Crystal & Symmetry & Case & Theory & Theoretical VBM–CBM gap [eV] \\
\hline
YCo2Zn & R3m & (11-20) surface, 4.0 Å film & PBEsol+DMFT & 0.00 \\
CaLaZn & I4mm & (100) surface, 3.6 Å film & WC & 0.00 \\